HSE gives a nearest-neighbor Sc_Ga–Vac_N pair in wurtzite gallium mononitride (overall spin moment 1 μB when the defect charge is 0, 2 μB when it is -1) (remark: the spin is unsure; such values missed their lab check) a photoluminescence linewidth at 0 K for recombination of a valence-band hole with the defect in charge state -1 of 0.38 eV.
r²SCAN predicts that a nearest-neighbor B_Si–H_i pair in hafnon (hafnium(IV) silicate) (global-minimum configuration found for each charge state) (remark: the pair may not be bound; not checked against measurements) has a transition level (2-/0) above E_v of 4.85 eV, a pressure coefficient of ε(0/-2) − E_V of 18 meV/GPa and a d[E_C − ε(0/-2)]/dP of 7 meV/GPa.
rev-vdW-DF2 gives W_Ti in TiSi2(111) (C54 phase, Si-terminated, site depth 4.7 Å) (a < b < c setting) (remark: the clean surface is partly reconstructed) a vertical offset of W above the highest atoms of the clean substrate of -4.71 Å, a deviation of the tungsten atom from the regular lattice position of 0.02 Å, a r(W–nearest Si) of 2.55 Å, a Bader effective charge of W of 0.08 e and a largest atomic displacement in the host lattice of 0.05 Å.
r2SCAN+rVV10 predicts that isolated Cu(ads) on biaxially strained Rh(111) (ε = −1.5%, compressive) (remark: not checked against measurements; the slab's magnetism may be an artefact) has a lowest hopping diffusion barrier of 0.116 eV.
r2SCAN + spin-orbit coupling predicts that SrNiSi3 (I4mm) (r2SCAN structure) has an average carrier speed at the Fermi level of 7.29 ×10⁵ m/s.
r²SCAN predicts that an O atom (bonded to 1 In, 1 Ga and 1 Zn; 2.83 Å from the defect) at an O vacancy holding one H (charge +1; as H on metal; the missing O was bonded to 2 Ga and 1 Zn; nearest metals Ga at 1.7 Å, Ga at 1.8 Å, Zn at 3.4 Å, Ga at 3.9 Å and In at 3.9 Å) in low-density amorphous InGaZnO4 (5.24 g/cm³) (remark: such values missed their lab check; a learned potential made the glass) has a NQCC C_Q for ¹⁷O of 5.40 MHz and an asymmetry parameter of the nuclear quadrupole interaction of 0.50.
LDA gives α-PbO2-type TiO2 with 2 Sb for Ti and 2 N for O in 8 formula units (lowest arrangement found, stress-free) (remark: the same calculation in r2SCAN+rVV10 missed its lab check; these methods wrongly put other TiO2 phases below rutile; the α-PbO2-type cell's phonons weren't tested) an energy relative to rutile of -40.6 meV per formula unit.
LDA gives a bilayer of GaSe-type In2SSe (Se-In-In-S from the bottom) on InSe in AbbA CaaC stacking (sites lettered from the bottom, anions in capitals, strained to a common lattice) (remark: not checked against measurements) a valence-band maximum (VBM) vs. vacuum above the slab of -6.027 eV and a conduction band minimum relative to the top vacuum level of -4.918 eV.
B2GP-PLYP-D3(BJ)//ωB97X-D3(BJ) predicts that the gas-phase dissociative ionization e⁻ + BMe2(NMe2) → BMe2 + NMe2⁺ + 2 e⁻ (remark: not checked against measurements; a ground state's spin is unsure; the ion is taken intact, though it has a lower isomer) has a thermodynamic threshold (T = 0 K) of 14.04 eV.
HSE gives Te_O in monoclinic gallia (at the O site with 3 Ga neighbors (average distance 1.91 Å), spin moment 0 μB in the +4 charge state and 1 μB in the +3 charge state) (remark: the same atoms are lower as another defect; a lower electronic state was found; one charge is never the lowest (negative U); from an extrapolated curve; such values missed their lab check) a lattice relaxation energy in charge state +3, starting from the relaxed structure of charge state +4 of 1.98 eV.
PW6B95-D3(BJ)//ωB97X-D3(BJ) predicts that the gas-phase ligand exchange Rh(acac)(cod) + Si2H6 → RhH(cod) + CH3C(O)CHC(CH3)OSiH2SiH3 (acac: acetylacetonate, cod: 1,5-cyclooctadiene) (remark: not checked against measurements) has an enthalpy of reaction at 298 K of 141.9 kJ/mol.
r2SCAN+rVV10 gives α-PbO2-type TiO2 with 2 In for Ti and 2 Cl for O in 8 formula units (lowest arrangement found, stress-free, space group P-1) (remark: not checked against measurements; the α-PbO2-type cell is partly reconstructed; the α-PbO2-type cell's phonons weren't tested) a smallest unit-cell parameter of 5.013 Å, a second-largest lattice parameter of 5.107 Å, a longest cell parameter of 5.941 Å, a volume per f.u. of 36.99 Å^3 and a largest deviation of an atom from its ideal position of 0.70 Å.